Relaxed structures from a DFT study of an In vacancy near the interface of Al2O3 on In-terminated InP(001)

They can include metastable forms and reference structures, such as a clean host or a free molecule. Learned potentials proposed many of the starting structures, and made any amorphous part.

A periodic cell (Al58H2In55O98P48, charge +1), relaxed in r2SCAN:
261
Lattice="11.8136 0 0 0 11.8136 0 0.3338 0.4991 31.6408" pbc="T T T"
In 0.501 0.141 0.061
In 8.975 3.071 0.142
O 7.914 10.864 0.098
In 2.749 3.33 0.219
In 11.497 6.31 0.152
In 6.082 0.038 0.437
In 8.938 9.245 0.917
In 2.934 9.088 0.991
P 4.539 4.744 1.561
P 7.438 1.773 1.714
P 10.307 4.643 1.694
P 1.57 1.707 1.817
P 1.375 7.394 1.846
P 7.34 7.481 1.767
P 10.673 10.777 1.874
P 4.571 10.617 2.039
In 9.001 0.306 3.222
In 0.039 3.191 3.189
In 5.93 3.273 3.16
In 3.097 6.069 3.232
In 8.877 6.085 3.26
In 0.081 9.1 3.326
In 3.007 0.321 3.39
In 6.006 8.976 3.379
P 1.595 4.596 4.7
P 10.41 7.557 4.732
P 7.551 10.547 4.7
P 4.59 1.754 4.757
P 10.423 1.757 4.775
P 7.435 4.619 4.764
P 4.476 7.558 4.815
P 1.603 10.536 4.814
In 0.089 0.228 6.224
In 6.059 0.204 6.189
In 3.061 3.161 6.235
In 0.136 6.102 6.181
In 8.985 9.066 6.221
In 8.945 3.187 6.262
In 6.013 6.105 6.266
In 3.06 9.075 6.304
P 1.606 1.668 7.722
P 7.51 1.657 7.734
P 4.541 4.615 7.733
P 10.489 4.638 7.71
P 1.584 7.556 7.735
P 7.528 7.586 7.726
P 10.46 10.528 7.718
P 4.591 10.554 7.721
In 3.094 0.195 9.199
In 8.999 0.183 9.208
In 6.035 3.147 9.194
In 0.14 3.152 9.201
In 3.073 6.078 9.208
In 9.054 6.131 9.197
In 0.114 9.046 9.199
In 6.048 9.057 9.197
P 7.567 4.627 10.633
P 10.51 1.641 10.686
P 4.551 1.69 10.698
P 1.611 4.616 10.724
P 4.587 7.539 10.664
P 1.616 10.505 10.673
P 7.538 10.5 10.703
P 10.549 7.541 10.76
In 6.074 0.23 12.119
In 9.048 3.168 12.109
In 6.089 6.065 12.124
In 3.029 8.937 12.108
In 3.08 3.153 12.211
In 9.035 9.021 12.17
In 0.157 11.964 12.181
In 0.262 6.102 12.308
P 4.505 10.482 13.488
P 7.601 1.681 13.578
P 4.64 4.614 13.628
P 1.612 1.641 13.697
P 10.485 4.616 13.677
P 7.585 7.482 13.69
P 10.513 10.46 13.681
P 1.811 7.523 13.86
In 6.297 9.341 14.775
In 6.105 3.112 15.062
In 3.077 11.859 15.062
In 9.068 12.048 15.075
In 11.898 3.115 15.162
In 11.877 8.879 15.192
In 9.064 6.007 15.287
In 3.673 6.243 15.381
P 1.936 4.544 16.349
P 4.779 1.345 16.421
P 7.434 10.714 16.502
P 1.448 10.559 16.614
P 10.432 1.664 16.707
P 7.423 4.577 16.683
P 10.63 7.332 16.843
In 3.108 2.681 17.627
In 8.86 8.944 17.566
In 5.951 6.515 17.673
P 2.754 9.25 17.888
In 0.263 0.395 18.242
In 8.815 3.014 18.201
In 1.338 5.84 18.334
O 1.582 8.119 18.356
O 7.065 8.11 18.422
In 6.055 0.318 18.456
O 1.463 2.018 18.781
O 7.753 1.385 19.145
O 4.343 3.347 19.131
O 2.765 10.191 19.167
O 8.51 10.152 19.342
H 9.602 4.009 19.366
O 3.138 6.01 19.633
O 4.248 0.733 19.724
O 5.845 5.946 19.817
Al 7.01 9.245 19.809
O 5.591 10.306 19.79
O 0.642 4.625 19.904
Al 4.469 4.857 19.941
Al 0.814 8.487 19.912
O 11.089 9.269 19.941
Al 1.052 2.916 20.232
O 11.466 11.712 20.157
Al 9.926 10.697 20.321
Al 3.964 10.903 20.306
Al 4.312 2.269 20.727
O 11.801 7.11 20.748
Al 7.87 1.446 20.954
O 11.327 2.478 20.967
O 2.216 8.403 21.01
O 6.168 2.229 21.09
O 2.516 2.947 21.219
Al 2.99 6.86 21.176
O 9.429 0.488 21.311
O 7.063 8.232 21.307
Al 0.359 5.538 21.382
Al 6.098 6.714 21.431
O 4.643 4.078 21.536
Al 10.743 8.437 21.595
O 8.442 3.087 21.688
O 9.405 9.683 21.702
Al 11.275 0.813 21.801
O 3.106 10.69 21.922
Al 10.171 3.287 22.096
Al 6.628 3.694 22.106
O 2.025 5.673 22.115
O 4.46 6.924 22.083
O 7.195 11.978 22.116
O 4.193 1.199 22.316
O 10.801 4.947 22.326
O 1.151 0.923 22.529
O 6.823 5.469 22.479
Al 2.975 4.09 22.578
O 9.692 7.425 22.608
O 0.238 9.156 22.608
Al 2.072 9.315 22.566
Al 8.275 8.629 22.686
Al 5.856 1.083 22.815
Al 8.844 11.515 22.997
Al 2.77 12.164 22.969
O 10.739 11.515 23.23
O 10.884 2.333 23.412
O 6.387 2.698 23.553
Al 10.111 6.051 23.622
O 1.504 3.751 23.731
O 2.772 8.111 23.709
Al 0.94 2.06 23.939
O 4.056 4.751 23.857
O 8.385 10.02 23.893
Al 3.706 6.566 23.99
O 7.481 7.73 24.014
Al 11.693 10.284 23.977
O 8.706 1.145 24.118
Al 7.076 6.041 24.209
O 1.716 10.355 24.189
O 8.803 5.207 24.398
O 2.7 1.247 24.519
O 11.603 6.382 24.543
O 6.037 0.451 24.571
Al 7.212 1.761 24.791
O 5.218 6.874 24.824
Al 1.065 5.123 24.851
Al 10.178 1.651 25.067
Al 2.31 8.974 25.203
Al 8.065 8.967 25.306
O 11.969 1.431 25.384
Al 4.942 4.505 25.366
O 6.669 4.77 25.377
O 2.502 5.982 25.351
O 10.903 9.581 25.377
O 6.267 9.58 25.589
O 9.35 7.599 25.73
O 10.111 3.34 25.944
Al 8.408 4.151 25.87
Al 11.267 7.785 25.854
Al 3.605 1.374 26.049
Al 5.324 8.173 26.046
Al 5.995 11.256 26.046
O 4.535 2.931 26.111
O 7.719 2.522 26.234
O 1.153 8.328 26.337
O 3.637 8.748 26.314
O 0.952 4.287 26.424
O 9.636 0.479 26.453
O 4.478 11.797 26.73
O 8.512 9.733 26.898
Al 10.181 10.538 26.873
Al 0.668 0.98 26.973
O 4.417 5.306 26.968
Al 2.54 5.081 27.127
Al 11.321 3.598 27.223
O 11.018 6.54 27.168
Al 9.249 6.655 27.222
O 6.504 7.449 27.213
O 11.981 11.177 27.211
O 2.31 1.428 27.292
O 8.566 5.059 27.413
O 6.857 12.099 27.391
Al 8.349 1.298 27.575
Al 2.525 8.091 27.713
Al 4.742 3.629 27.878
O 11.46 2 28.018
O 1.855 6.432 28.074
Al 5.496 6.317 28.232
O 2.999 3.784 28.341
Al 7.601 8.869 28.258
O 10.751 9.426 28.395
Al 12.015 6.14 28.534
O 4.1 7.544 28.485
Al 5.33 12.151 28.539
O 4.82 2.06 28.612
O 6.095 4.618 28.607
O 6.025 9.683 28.609
O 8.513 2.683 28.739
O 8.784 7.481 28.651
Al 0.349 10.37 28.748
O 11.619 4.434 28.801
O 1.94 9.523 28.822
Al 3.003 1.904 28.925
Al 7.826 4.258 28.893
O 9.174 12.126 29.005
O 3.631 11.933 29.329
Al 10.617 1.23 29.409
Al 5.111 8.542 29.544
Al 9.966 8.406 29.669
O 11.414 7.108 29.792
O 8.425 9.547 29.76
O 6.056 7.079 29.904
O 11.758 11.717 29.879
Al 2.964 10.487 29.957
Al 8.021 11.22 29.991
O 6.414 12.024 30.018
O 1.692 2.152 30.134
Al 0.534 3.506 30.162
O 8.085 4.838 30.596
O 10.876 2.495 30.71
O 4.109 9.349 30.69
H 4.253 3.068 30.814
O 1.258 4.751 31.178
O 10.369 8.472 31.415
O 2.076 10.822 31.428
In 6.771 6.226 31.631

A periodic cell (Al58H2In55O98P48, charge +1), relaxed in r2SCAN:
261
Lattice="11.8136 0 0 0 11.8136 0 0.3338 0.4991 31.6408" pbc="T T T"
In 6.459 5.703 0.001
In 0.508 0.135 0.055
O 7.915 10.854 0.095
In 8.999 3.058 0.162
In 2.762 3.317 0.227
In 11.52 6.296 0.164
In 6.086 0.034 0.425
In 8.939 9.229 0.904
In 2.936 9.086 0.986
P 4.528 4.75 1.555
P 7.424 1.775 1.706
P 10.302 4.649 1.701
P 1.549 1.71 1.813
P 1.369 7.405 1.846
P 7.324 7.484 1.759
P 10.659 10.781 1.86
P 4.558 10.632 2.028
In 8.978 0.304 3.211
In 11.832 3.191 3.193
In 5.906 3.271 3.152
In 3.076 6.072 3.229
In 8.854 6.091 3.257
In 0.061 9.11 3.319
In 2.981 0.323 3.383
In 5.982 8.984 3.369
P 4.548 1.768 4.747
P 1.557 4.614 4.696
P 10.377 7.577 4.717
P 7.512 10.564 4.689
P 10.379 1.771 4.764
P 7.393 4.636 4.751
P 4.432 7.58 4.8
P 1.566 10.555 4.809
In 6.007 0.216 6.18
In 11.852 0.245 6.213
In 3.014 3.174 6.224
In 8.892 3.198 6.248
In 0.086 6.12 6.174
In 5.956 6.119 6.246
In 8.943 9.081 6.205
In 3.016 9.092 6.301
P 1.538 1.699 7.706
P 7.44 1.685 7.719
P 4.48 4.637 7.718
P 10.408 4.675 7.693
P 1.518 7.588 7.725
P 7.457 7.616 7.69
P 4.534 10.579 7.72
P 10.398 10.558 7.701
In 3.015 0.222 9.185
In 8.914 0.201 9.185
In 5.96 3.166 9.189
In 11.875 3.189 9.171
In 3.009 6.106 9.183
In 8.942 6.154 9.173
In 6.005 9.085 9.19
In 11.854 9.079 9.191
P 10.394 1.698 10.641
P 7.462 4.665 10.645
P 4.553 7.541 10.629
P 4.48 1.707 10.682
P 1.509 4.675 10.686
P 10.38 7.618 10.712
P 1.533 10.545 10.657
P 7.473 10.538 10.711
In 3.04 8.998 12.033
In 5.972 0.225 12.136
In 11.833 0.207 12.122
In 2.99 3.192 12.139
In 8.934 3.193 12.105
In 6.029 6.117 12.178
In 11.869 6.162 12.191
In 8.913 9.056 12.243
P 4.467 10.49 13.5
P 1.514 1.686 13.588
P 7.462 1.736 13.592
P 4.496 4.649 13.625
P 1.579 7.638 13.64
P 10.386 4.646 13.65
P 10.436 10.525 13.697
P 7.432 7.586 13.776
In 2.715 11.67 14.944
In 8.873 12.003 15.035
In 5.847 3.042 15.077
In 11.881 3.151 15.066
In 3.097 6.201 15.079
In 5.849 9.134 15.127
In 0.636 9.561 15.091
In 8.989 6.097 15.214
P 4.538 1.189 16.366
P 1.737 4.516 16.455
P 7.348 10.657 16.52
P 10.272 1.757 16.588
P 7.302 4.607 16.603
P 10.706 7.527 16.643
P 4.356 7.718 16.764
In 3.092 2.706 17.639
In 8.935 9.03 17.602
P 2.605 9.014 17.693
In 6.235 6.476 17.97
In 8.636 3.094 18.148
In 0.384 5.856 18.06
O 1.593 7.918 18.385
In 6.055 12.089 18.395
In 11.496 1.029 18.592
O 7.371 8.048 18.638
O 1.441 2.069 18.805
O 3.092 9.881 18.902
O 7.76 1.397 19.121
O 4.417 3.241 19.146
H 9.636 4.047 19.211
O 8.617 10.229 19.379
O 3.385 5.946 19.649
O 4.258 0.622 19.705
O 5.705 10.253 19.822
O 0.646 4.681 19.866
Al 0.857 8.365 19.927
Al 7.163 9.266 19.922
Al 4.591 4.761 19.966
O 6.07 5.767 19.965
O 11.185 9.254 19.986
Al 1.136 3.011 20.243
Al 4.026 10.76 20.218
O 11.552 11.688 20.242
Al 10.024 10.668 20.386
Al 4.354 2.158 20.726
O 11.769 7.072 20.778
Al 7.903 1.4 20.942
O 11.36 2.456 20.854
O 2.262 8.315 20.995
O 6.202 2.135 21.108
Al 3.11 6.786 21.113
O 2.571 2.938 21.232
O 9.486 0.484 21.326
Al 0.428 5.53 21.394
O 7.122 8.216 21.399
Al 6.181 6.678 21.522
O 8.473 3.068 21.636
O 4.73 3.988 21.573
Al 10.792 8.405 21.635
O 9.454 9.646 21.732
O 3.118 10.616 21.827
Al 11.316 0.838 21.9
Al 10.2 3.268 22.036
Al 6.631 3.658 22.108
O 2.095 5.645 22.097
O 4.527 6.909 22.127
O 7.259 11.919 22.123
O 4.233 1.106 22.317
O 10.861 4.905 22.327
O 1.215 0.898 22.536
Al 2.127 9.248 22.534
Al 3.053 4.072 22.584
O 6.875 5.419 22.559
O 0.298 9.106 22.642
O 9.741 7.396 22.654
Al 8.333 8.593 22.749
Al 5.907 1.029 22.808
Al 8.885 11.485 23.016
Al 2.809 12.062 22.965
O 10.943 2.26 23.308
O 10.784 11.474 23.253
O 6.436 2.651 23.55
Al 10.174 6.007 23.636
O 1.568 3.73 23.735
O 2.832 8.099 23.717
O 4.116 4.739 23.861
O 8.44 9.994 23.929
Al 1.068 2.026 23.952
Al 3.772 6.557 23.974
Al 11.765 10.259 23.988
O 8.76 1.133 24.111
O 7.529 7.699 24.07
O 1.808 10.366 24.15
Al 7.147 6.006 24.26
O 8.866 5.184 24.43
O 2.76 1.219 24.51
O 11.665 6.352 24.545
O 6.097 0.412 24.571
Al 7.259 1.733 24.791
Al 1.131 5.101 24.857
O 5.263 6.831 24.864
Al 10.233 1.621 25.053
Al 2.382 8.977 25.195
Al 8.111 8.944 25.344
O 12.02 1.422 25.361
Al 4.988 4.527 25.384
O 6.726 4.738 25.419
O 2.565 5.96 25.356
O 10.97 9.564 25.385
O 6.313 9.557 25.61
O 9.414 7.589 25.753
O 10.173 3.313 25.912
Al 8.466 4.117 25.885
Al 11.327 7.768 25.857
Al 3.652 1.375 26.049
O 4.571 2.938 26.112
Al 5.374 8.149 26.07
Al 6.035 11.234 26.053
O 7.776 2.489 26.235
O 1.217 8.322 26.319
O 3.695 8.753 26.317
O 9.688 0.456 26.443
O 1.005 4.27 26.428
O 4.519 11.794 26.728
O 8.563 9.718 26.92
Al 10.234 10.519 26.878
Al 0.705 0.979 26.968
O 4.466 5.304 26.994
Al 2.589 5.075 27.136
Al 11.362 3.595 27.217
O 11.084 6.527 27.173
Al 9.315 6.635 27.236
O 6.567 7.429 27.228
O 12.033 11.171 27.206
O 2.348 1.433 27.283
O 8.648 5.029 27.425
O 6.895 12.082 27.39
Al 8.394 1.27 27.57
Al 2.575 8.09 27.709
Al 4.789 3.625 27.883
O 11.488 1.993 28.005
O 1.906 6.43 28.077
Al 5.55 6.304 28.248
Al 7.654 8.844 28.277
O 3.044 3.78 28.352
O 10.803 9.417 28.4
Al 12.071 6.131 28.548
O 4.153 7.545 28.476
Al 5.363 12.152 28.534
O 4.858 2.056 28.609
O 6.155 4.601 28.608
O 6.084 9.663 28.628
O 8.582 2.66 28.734
O 8.841 7.46 28.664
O 11.658 4.426 28.798
O 1.984 9.521 28.814
Al 0.393 10.373 28.751
Al 3.036 1.907 28.925
Al 7.884 4.234 28.9
O 9.202 12.099 28.996
O 3.663 11.932 29.322
Al 10.628 1.237 29.399
Al 5.151 8.533 29.556
Al 10.018 8.395 29.678
O 11.468 7.107 29.799
O 8.477 9.531 29.774
O 6.088 7.061 29.915
O 11.777 11.723 29.868
Al 3.001 10.486 29.952
Al 8.042 11.202 29.986
O 6.44 12.019 30.007
O 1.716 2.149 30.125
Al 0.556 3.498 30.166
O 8.118 4.818 30.602
O 10.897 2.491 30.709
O 4.14 9.345 30.691
H 4.269 3.028 30.84
O 1.276 4.748 31.178
O 10.393 8.45 31.428
O 2.09 10.82 31.409

A periodic cell (Al58H2In55O98P48, charge +2, net moment 1 μB), relaxed in r2SCAN:
261
Lattice="11.8136 0 0 0 11.8136 0 0.3338 0.4991 31.6408" pbc="T T T"
In 0.516 0.133 0.056
In 8.982 3.059 0.143
O 7.905 10.858 0.112
In 2.757 3.316 0.221
In 11.512 6.291 0.162
In 6.071 0.036 0.43
In 8.93 9.229 0.906
In 2.933 9.073 0.975
P 4.521 4.757 1.547
P 7.415 1.779 1.7
P 10.289 4.644 1.693
P 1.549 1.71 1.815
P 1.36 7.401 1.843
P 7.312 7.486 1.757
P 10.656 10.781 1.854
P 4.545 10.626 2.025
In 5.9 3.278 3.134
In 8.973 0.308 3.189
In 11.822 3.191 3.176
In 3.071 6.073 3.214
In 8.847 6.09 3.24
In 0.053 9.107 3.303
In 2.98 0.323 3.375
In 5.972 8.983 3.358
P 4.549 1.773 4.737
P 1.551 4.614 4.681
P 7.387 4.637 4.742
P 10.367 7.576 4.708
P 7.507 10.568 4.673
P 10.371 1.771 4.754
P 4.426 7.579 4.795
P 1.56 10.55 4.795
In 0.082 6.116 6.147
In 6.014 0.225 6.155
In 11.849 0.24 6.18
In 3.013 3.182 6.199
In 8.887 3.202 6.227
In 5.953 6.119 6.227
In 8.93 9.084 6.181
In 3.007 9.093 6.279
P 1.537 1.698 7.676
P 7.442 1.691 7.714
P 4.481 4.638 7.709
P 10.411 4.673 7.678
P 1.511 7.585 7.709
P 7.448 7.62 7.68
P 4.532 10.587 7.69
P 10.392 10.559 7.679
In 3.032 0.244 9.136
In 11.868 3.168 9.134
In 8.945 6.158 9.14
In 8.937 0.217 9.159
In 5.964 3.175 9.174
In 3.01 6.114 9.153
In 5.98 9.089 9.155
In 11.829 9.062 9.152
P 1.52 4.645 10.647
P 7.478 4.672 10.622
P 4.515 7.574 10.625
P 1.521 10.563 10.59
P 4.482 1.706 10.679
P 10.416 1.693 10.655
P 10.38 7.608 10.71
P 7.476 10.541 10.661
In 2.961 9.037 11.987
In 6.03 0.245 12.087
In 3.001 3.208 12.121
In 8.951 3.207 12.09
In 11.868 6.092 12.134
In 6.04 6.151 12.11
In 11.883 11.999 12.098
In 8.88 9.063 12.193
P 4.506 10.439 13.442
P 1.474 1.718 13.634
P 7.478 1.758 13.576
P 4.542 4.676 13.571
P 1.561 7.609 13.601
P 10.393 4.646 13.664
P 7.42 7.592 13.742
P 10.397 10.58 13.659
In 3.298 0.379 14.679
In 11.563 8.744 14.938
In 3.149 6.207 15.026
In 8.901 0.295 15.097
In 5.99 3.209 15.067
In 5.883 9.134 15.136
In 11.752 3.127 15.195
In 8.957 6.104 15.208
P 4.785 1.346 16.419
P 1.854 4.442 16.354
P 7.326 10.71 16.499
P 10.373 1.625 16.714
P 7.426 4.598 16.675
P 4.367 7.716 16.749
P 10.573 7.401 16.796
P 2.664 9.109 17.64
In 8.912 9.095 17.57
In 3.114 2.602 17.673
In 6.303 6.48 17.955
In 8.838 3.016 18.236
In 0.293 0.313 18.3
O 1.635 7.969 18.323
In 1.553 5.699 18.401
In 6.165 12.051 18.486
O 7.363 8.09 18.624
O 1.459 2.01 18.801
O 3.175 9.91 18.871
O 7.782 1.411 19.177
O 4.376 3.297 19.155
H 9.582 4.092 19.354
O 8.595 10.278 19.355
O 4.284 0.654 19.675
O 3.265 5.96 19.666
O 0.709 4.588 19.942
O 5.971 5.849 19.947
Al 0.812 8.367 19.864
O 11.149 9.246 19.93
Al 7.186 9.278 19.94
O 5.733 10.286 19.859
Al 4.562 4.784 20.002
Al 4.047 10.798 20.233
Al 1.082 2.869 20.283
O 11.534 11.704 20.269
Al 10.009 10.71 20.375
Al 4.343 2.177 20.749
O 11.794 7.05 20.748
O 2.228 8.35 20.944
Al 7.899 1.426 20.994
O 11.338 2.477 20.987
O 6.187 2.177 21.123
O 2.566 2.896 21.242
Al 3.044 6.832 21.195
O 9.46 0.486 21.359
Al 0.388 5.499 21.416
O 7.114 8.221 21.398
Al 6.164 6.703 21.533
O 4.689 4.017 21.587
Al 10.777 8.399 21.596
O 8.455 3.074 21.717
O 9.434 9.629 21.681
O 3.096 10.634 21.804
Al 11.297 0.828 21.878
Al 10.186 3.27 22.129
Al 6.637 3.663 22.15
O 2.067 5.644 22.115
O 4.505 6.907 22.103
O 7.233 11.945 22.151
O 4.224 1.088 22.313
O 10.829 4.921 22.362
Al 2.088 9.275 22.506
O 1.187 0.907 22.554
Al 3.015 4.056 22.602
O 6.852 5.433 22.556
O 9.742 7.402 22.641
O 0.268 9.121 22.611
Al 8.341 8.602 22.742
Al 5.88 1.032 22.85
Al 8.869 11.518 23.045
Al 2.781 12.072 22.977
O 10.761 11.488 23.263
O 10.918 2.286 23.414
O 6.39 2.66 23.587
O 1.543 3.732 23.745
Al 10.148 6.033 23.662
O 2.797 8.088 23.671
O 4.088 4.734 23.879
O 8.447 10 23.917
Al 1.014 2.031 23.972
Al 3.741 6.548 24.017
Al 11.737 10.261 23.975
O 7.532 7.708 24.059
O 1.79 10.364 24.121
O 8.73 1.146 24.152
Al 7.112 6.026 24.271
O 8.84 5.194 24.44
O 2.747 1.214 24.521
O 6.07 0.419 24.601
O 11.65 6.364 24.557
Al 7.23 1.743 24.831
O 5.26 6.864 24.834
Al 1.106 5.108 24.869
Al 10.218 1.636 25.092
Al 2.364 8.971 25.164
Al 8.109 8.954 25.338
O 12.011 1.423 25.403
Al 4.98 4.465 25.379
O 6.703 4.741 25.415
O 2.537 5.98 25.359
O 10.961 9.572 25.385
O 6.316 9.566 25.604
O 9.408 7.592 25.745
Al 8.45 4.131 25.899
Al 11.318 7.777 25.861
O 10.153 3.327 25.952
Al 3.637 1.349 26.064
O 4.57 2.901 26.126
Al 5.369 8.162 26.06
Al 6.028 11.23 26.078
O 7.754 2.508 26.266
O 1.209 8.331 26.307
O 3.683 8.757 26.279
O 0.997 4.275 26.439
O 9.675 0.467 26.472
O 4.509 11.776 26.755
O 8.559 9.725 26.917
Al 10.227 10.528 26.886
Al 0.7 0.977 26.998
O 4.452 5.286 26.968
Al 2.58 5.075 27.145
Al 11.358 3.596 27.237
O 11.072 6.539 27.18
Al 9.302 6.646 27.237
O 6.564 7.429 27.208
O 12.021 11.17 27.218
O 2.344 1.425 27.305
O 8.622 5.048 27.433
O 6.888 12.092 27.405
Al 8.383 1.284 27.597
Al 2.564 8.097 27.686
Al 4.779 3.618 27.891
O 11.489 1.999 28.034
O 1.898 6.439 28.074
Al 5.543 6.304 28.223
Al 7.649 8.855 28.275
O 3.037 3.782 28.362
O 4.151 7.551 28.436
O 10.79 9.42 28.408
Al 5.352 12.151 28.548
O 4.852 2.056 28.63
O 6.137 4.606 28.604
Al 12.064 6.141 28.55
O 6.072 9.666 28.61
O 8.829 7.471 28.665
O 8.566 2.675 28.762
O 11.653 4.437 28.81
O 1.979 9.52 28.805
Al 0.385 10.368 28.759
Al 3.033 1.905 28.943
Al 7.866 4.249 28.904
O 9.192 12.113 29.022
O 3.656 11.934 29.343
Al 10.628 1.234 29.418
Al 5.139 8.532 29.534
Al 10.007 8.397 29.683
O 11.464 7.118 29.802
O 8.463 9.537 29.78
O 6.073 7.063 29.896
Al 2.991 10.48 29.95
O 11.776 11.72 29.877
Al 8.036 11.207 30.003
O 6.429 12.01 30.019
O 1.715 2.155 30.143
Al 0.549 3.502 30.174
O 8.102 4.835 30.604
O 10.894 2.493 30.722
O 4.13 9.332 30.68
H 4.275 3.021 30.853
O 1.271 4.751 31.188
O 10.375 8.44 31.436
O 2.079 10.805 31.409
In 6.777 6.217 31.628
